First-principles data

According to transition-state theory on HSE06-D3(BJ)//r²SCAN+rVV10, SiH3Cl adsorbed on a-HfO₂ (6.7 OH/nm²) (1.19 nm² cell) (remark: not checked against measurements; one patch of a glass that a learned potential made) has a molecular desorption activation energy from the local Arrhenius slope at 250 °C of 0.72 eV, a log10 of the rate coefficient for molecular desorption in s⁻¹ at 150 °C of 8.5, a log10 of the rate coefficient for molecular desorption in s⁻¹ at 250 °C of 10.2, a log10 of the rate coefficient for molecular desorption in s⁻¹ at 350 °C of 11.3 and a log10 of the rate coefficient for molecular desorption in s⁻¹ at 450 °C of 12.1.

According to transition-state theory on rev-vdW-DF2//r²SCAN+rVV10, bis(cyclopentadienyl)dimethylhafnium adsorbed on a full inhibitor layer of acetylacetone (enol) (bound by Hacac → C5H7O2* + ½ H2; 2.5 per nm²) on bare ruthenium(0001) (1.57 nm² cell) (remark: not checked against measurements; with estimated vibrations) has a molecular desorption activation energy from the local Arrhenius slope at 250 °C of 0.70 eV, a log10 of the rate coefficient for molecular desorption in s⁻¹ at 150 °C of 9.5, a log10 of the rate coefficient for molecular desorption in s⁻¹ at 250 °C of 11.1 and a log10 of the rate coefficient for molecular desorption in s⁻¹ at 350 °C of 12.2.

At the transition-state theory on optB88-vdW//r²SCAN+rVV10 level, tetrakis(dimethylamido)hafnium adsorbed on a full inhibitor layer of benzoic acid (bound by PhCOOH → C7H5O2* + ½ H2; 2.0 per nm²) on bare tungsten(110) (1.48 nm² cell) (remark: not checked against measurements; with estimated vibrations) shows a molecular desorption activation energy from the local Arrhenius slope at 250 °C of 0.95 eV, a log10 of the rate coefficient for molecular desorption in s⁻¹ at 150 °C of 7.8, a log10 of the rate coefficient for molecular desorption in s⁻¹ at 250 °C of 9.9 and a log10 of the rate coefficient for molecular desorption in s⁻¹ at 350 °C of 11.4.

According to transition-state theory on optB88-vdW//r²SCAN+rVV10, bis(ethylcyclopentadienyl)ruthenium adsorbed on a full inhibitor layer of 1,2-ethanedithiol (bound by ethanedithiol → C2H5S2* + ½ H2; 3.4 per nm²), less one molecule per cell, on clean TiN (100) facet (1.78 nm² cell) (remark: not checked against measurements; the reference layer relaxed to a lower form; with estimated vibrations) has a molecular desorption activation energy from the local Arrhenius slope at 250 °C of 1.28 eV, a log10 of the rate coefficient for molecular desorption in s⁻¹ at 150 °C of 3.0, a log10 of the rate coefficient for molecular desorption in s⁻¹ at 250 °C of 5.9 and a log10 of the rate coefficient for molecular desorption in s⁻¹ at 350 °C of 7.9.